## tetragonal Hf2TiPd (space group P4/mmm, tetragonal)
r²SCAN results
product of resistivity and electron mean free path along the least favourable axis: 16.8 ×10⁻¹⁶ Ω m²

## monoclinic V2Fe3Co4 (space group C2/m, monoclinic)
r²SCAN+SOC results
anisotropy constant K: 0.72 MJ/m³
E_MCA: 0.053 meV per magnetic atom
anisotropy field: 1.3 T
hardness parameter κ: 0.71
upper bound on (BH)_max: 360 kJ/m³
magnetization due to electron spin: 1.34 T

## rhombohedral Sr4PdO6 (space group R-3c, rhombohedral)
r²SCAN results
energy separation between the two highest valence bands: 0.19 eV

## tetragonal (NH4)2VO(P2O7) (space group P4bm, tetragonal)
r²SCAN+U+rVV10 results
mean Bader effective charge QB of N: -1.18 e
mean Bader effective charge QB of H: 0.51 e
mean Bader effective charge QB of V: 2.16 e
mean Bader effective charge QB of P: 3.88 e
mean Bader effective charge QB of O: -1.45 e

## trigonal CsZnCrCl6 (space group P312, trigonal)
HSE results
calculated smallest direct band-gap energy Eg,dir: 4.29 eV

## monoclinic Ca8Rh2Sn (space group C2/m, monoclinic)
r²SCAN results
Re εr at 633 nm wavelength: -2.8
imaginary permittivity ε″ at 633 nm: 14

## tetragonal BaSr2Pt2 (space group P4/mbm, tetragonal)
r²SCAN results
Fermi-level density of states: 0.19 per eV per atom

## hexagonal NaLiO2 (space group P63/mmc, hexagonal)
r²SCAN results
r²SCAN bandgap excluding SOC: 2.27 eV